Calculated properties

DD-PBE0 run on oxygen vacancy in amorphous In–Ga–Mg–O (In:Ga:Mg = 1:1:1), mean value over the sites (remark: a learned potential made the glass; not checked against measurements; in r2SCAN it would probably ionise first at most sites; a larger cell would probably lower r2SCAN's barrier at most sites) finished: lowest single-hop vacancy migration barrier, charge 0 = 1.85 eV
r2SCAN run on interstitial H in non-crystalline In-W oxide of metal ratio In:W = 5:1, mean value over the sites (remark: a learned potential made the glass; not checked against measurements; in r2SCAN it would probably ionise first at some sites) finished: Ea,min of the single hop from H on metal to hydroxyl, q = -1 = 1.00 eV, smallest activation energy for an elementary H jump between metal cations, charge state -1 = 0.65 eV
HSE06 run on interstitial oxygen in low-density amorphous InGaZnO4 (5.24 g/cm³), mean value over the sites (remark: a learned potential made the glass; not checked against measurements; it may sooner change its charge at most sites; a lower hop is often missed) finished: lowest single-hop barrier (charge 0, the O-O bond passes to another pair of O) = 1.46 eV
HSE06 (relaxed in HSE06) run on two H trapped at one O vacancy in amorphous In–Ga–O with an In:Ga cation ratio of 1:2, mean value over the sites (remark: a learned potential made the glass; not checked against measurements; only 4 of 8 sites gave a value; a larger cell would probably lower r2SCAN's barrier at some sites) finished: lowest single-hop activation energy Ea for hydroxyl formation by one of two metal-bound H, the other staying on a metal (charge 0) = 1.01 eV, H2 formation barrier from two metal-bound H (lowest single hop, charge state 0) = 1.65 eV
DD-PBE0 run on interstitial N2 in amorphous In-Ga-O (In:Ga = 2:1), averaged over sites lining the voids (remark: a learned potential made the glass; not checked against measurements; a lower hop is often missed; one hop doesn't show how mobile it is) finished: minimum activation energy for a single N2 diffusion jump in the 0 charge state = 2.18 eV